Computed values

formula; space group; system; functional; remark; result
InIrFeZr; F-43m; in the unit cell of TiFeIrIn; SCAN; -; largest spin moment on one atom 0.102 μB
ZnLiCsO2; P3m1; -; r²SCAN; -; calculated smallest direct gap 2.480 eV
Sr3BaSbBr5; Imm2; -; GGA-PBEsol; doubtful: the cell and its end members may not have kept one structure; energy of mixing from Sr4SbBr5 and Ba4SbBr5 in the C2/m structure -10.69 meV/atom
SnZnPdSc; F-43m; -; HSE; -; lowest optical phonon at the zone centre (negative if imaginary) 95.44 cm⁻¹